| formula | space group | theory | result |
|---|---|---|---|
| MgMnIr4Ga2 | No. 123 | r²SCAN | bulk resistivity times mean free path along the axis where the product is largest 15.3 ×10⁻¹⁶ Ω m² |
| WRu3 | P-6m2 | r²SCAN | bulk resistivity times mean free path along the axis where the product is largest 6.46 ×10⁻¹⁶ Ω m² |
| CrGe | No. 38 | r²SCAN | bulk resistivity times mean free path along the axis where the product is largest 59.9 ×10⁻¹⁶ Ω m² |
| BaCu6As2 | No. 123 | r²SCAN | bulk resistivity times mean free path along the axis where the product is largest 25.5 ×10⁻¹⁶ Ω m² |
| La3Au2 | No. 12 | r²SCAN | bulk resistivity times mean free path along the axis where the product is largest 23.0 ×10⁻¹⁶ Ω m² |
| RuRhPt2 | No. 160 | r²SCAN | bulk resistivity times mean free path along the axis where the product is largest 7.78 ×10⁻¹⁶ Ω m² |
| SrCu6Sb4 | No. 174 | r²SCAN | bulk resistivity times mean free path along the axis where the product is largest 20.8 ×10⁻¹⁶ Ω m² |
| Na3NpGe2Te6 | No. 12 | r2SCAN+rVV10 | bulk resistivity times mean free path along the axis where the product is largest 155 ×10⁻¹⁶ Ω m²; current spin polarisation P 13 % |
| ScZr2Fe3 | No. 123 | r²SCAN | bulk resistivity times mean free path along the axis where the product is largest 58.7 ×10⁻¹⁶ Ω m² |
| CaIrSn | No. 189 | r²SCAN | bulk resistivity times mean free path along the axis where the product is largest 28.1 ×10⁻¹⁶ Ω m² |
| MgTi4Rh5 | No. 123 | r²SCAN | bulk resistivity times mean free path along the axis where the product is largest 49.8 ×10⁻¹⁶ Ω m² |
| Ca2YTe3 | Immm | r2SCAN+rVV10 | bulk resistivity times mean free path along the axis where the product is largest 32.2 ×10⁻¹⁶ Ω m² |